Computed values

Q: What does HSE06 ΔSCF on r2SCAN+rVV10 geometries give for an O atom (in C3H9O3Si; bonded to 2 O) of the adsorbed product of the step O-SiMe3* + O3 → O-SiMe2(OOOMe)* (earlier: SiMe3(NMe2) binds at O-H and loses NMe2 as HNMe2) on α-cristobalite SiO₂(101) slab with single (Q3) silanols at a coverage of 4.9 nm⁻² (coverage 0.61 per nm²) (remark: its lab check passed, but had no case like this; the product may have lower forms; less sure, as electrons probably drifted into a level that the hole pulls down)?
A: The core-level O 1s binding energy (from the vacuum level of the adsorbate-free surface, calibrated to one measured line) is 541.17 eV and the core-level O 1s binding-energy shift (relative to the substrate's own line) is 3.22 eV.

Task: estimate the r2SCAN ΔSCF on r2SCAN+rVV10 geometries result for a surface O atom (bonded to Ru, and to W of the adsorbate; 0.8 Å above the adsorbate-free surface's top heavy atom) beside intact adsorbed WF6 on Ru(0001) with a quarter monolayer of atomic oxygen adsorbed at hcp hollows in a (2×2) arrangement (coverage 0.99 per nm²) (remark: its lab check passed, but had no case like this; partly dissociated, with a bond stretched by over 18%; a bond of the surface opens).
Answer: core-level O 1s binding energy (from the Fermi level, calibrated to one measured line) 530.23 eV